First-principles data

Pd(111) coating on O-ended PdCoO2(0001) by r²SCAN+rVV10 -> separation work 2.81 J/m^2, work of adhesion (limited to the metal's work of cohesion) 2.81 J/m^2, wetting angle 61 deg, interlayer distance at the interface 2.05 Å
film of tetragonal ZnSiAs2(110) on tetragonal AgGaS2(110), lattice match 2 by r²SCAN+rVV10 with HSE06 band edges (remark: this method missed its lab check) -> valence band discontinuity ΔE_v (positive if higher in ZnSiAs2) 0.95 eV, conduction band discontinuity ΔE_c (positive if higher in ZnSiAs2) 0.37 eV